Q: What does HSE06 on r2SCAN+rVV10 geometries give for polar orthorhombic (Pca21) ZrO2 with Sc on 3.12% of the cation sites and Cl on 1.56% of the anion sites (stress-free, one quasi-random Zr31ScO63Cl cell, uniform polarization reversal with the polar and spacer layers swapping roles) (remark: not checked against measurements; the band's highest image may be no saddle; may be too low, as this method's own top may lie elsewhere; another path to the same state is lower)?
A: The polarization switching barrier is 35.6 meV per formula unit.

Task: estimate the PBEsol result for the band of the antisymmetric C-H stretch of CH3 bonded to N (the higher in wavenumber of 2 such; 5 modes per cell) at the reacting site before the step O-Mo(NMe2)3* → O-MoH(NMe2)2* + MeN=CH2 (earlier: Mo(NMe2)4 binds at O-H and loses NMe2 as HNMe2) on SiO<sub>2</sub>(101) (α-cristobalite, 4.9 single silanols/nm²) (1.6 nm² cell) (remark: not checked against measurements; rough, from few k-points).
Answer: infrared intensity per cell, sum of the two in-plane polarizations 57 km/mol

Task: estimate the HSE06 result for the Co<sub>i</sub> defect in zincblende Si<sub>0.5</sub>Ge<sub>0.5</sub> (an ordered alloy, charge 0, spin 3/2, about Td symmetry, nucleus: Co with 4 Si at 2.44 to 2.45 Å and 6 Ge at 2.80 to 2.81 Å, part of the defect and with the most spin) (remark: transition-metal guests' couplings missed their lab check; the orbital term is left out, and may be large).
Answer: smallest-magnitude principal value of the ⁵⁹Co hyperfine tensor 281 MHz, cobalt-59 hyperfine coupling tensor eigenvalue with the second-largest absolute value 281 MHz, largest-magnitude principal value of the ⁵⁹Co hyperfine tensor 281 MHz and cobalt-59 Fermi contact coupling due to core polarisation -153 MHz

Q: What does HSE06 (relaxed in HSE06) give for an O vacancy in amorphous In-La oxide (In:La = 5:1) (mean over sites) (remark: a learned potential made the glass; probably too shallow; leaves out levels buried in the valence band, so may be too shallow; some of its traps are shallow in r2SCAN, and may ionise in a larger cell)?
A: The E<sub>d</sub> − E<sub>C</sub> (filled KS defect level), q = 0 is -1.13 eV.

Q: What does HSE06 give for Cl_i defect in amorphous Ga-Zn oxide, cation ratio Ga:Zn = 1:2 (at a site where it rests at charge -1 as a chloride ion, with Cl bonded to Zn at 2.31 Å, Zn at 2.33 Å, Fermi level at the conduction band minimum, against ½Cl2) (remark: a learned potential made the glass; not checked against measurements; one site in one model; includes a lasting rearrangement of the glass)?
A: The formation energy in charge state -1 is -2.09 eV.

Task: estimate the HSE06 result for a nearest-neighbor Cl<sub>C</sub>–N<sub>C</sub> pair in 4H-silicon carbide (4H polytype, charge +1, spin 1/2, on the hexagonal site of C and the hexagonal site of C, about C1 symmetry, nucleus: N with 3 Si at 1.75 to 1.78 Å, part of the defect, 5.06 Å from the atom with the most spin).
Answer: ¹⁴N Fermi contact hyperfine constant 0.26 MHz, dipolar hyperfine coupling T of ¹⁴N (A∥ = A<sub>iso</sub> + 2T) 0.06 MHz, ¹⁴N quadrupole coupling constant e²qQ/h -2.17 MHz, asymmetry of the EFG tensor 0.17 and atomic spin population (Voronoi partitioning) 0.002 electrons

Task: estimate the r2SCAN result for an O atom (bonded to 3 In; to 3 In and 1 Zn without the defect; 3.06 Å from the defect) at interstitial H (charge -1; as H on metal; nearest metals In at 1.9 Å, In at 2.0 Å, Zn at 2.7 Å, In at 2.9 Å and In at 3.5 Å) in amorphous In-Zn mixed oxide with a molar In-to-Zn ratio of 5:1 (remark: such values missed their lab check; a learned potential made the glass; usually not the lowest form at this charge; includes a lasting rearrangement of the glass).
Answer: ¹⁷O NMR quadrupolar coupling parameter C_Q 5.51 MHz and asymmetry η<sub>Q</sub> of the quadrupole coupling tensor 0.17

Task: estimate the optB88-vdW//rev-vdW-DF2 result for the reaction Pt(CH3)3(Cp)* → Pt(CH3)2(Cp)* + CH3* on Pt(111) (remark: this method puts whole depositions too far uphill; an adsorbate's ring lies on the surface, and has nearly left its metal).
Answer: surface reaction energy ΔE, each adsorbate in its own cell -2.16 eV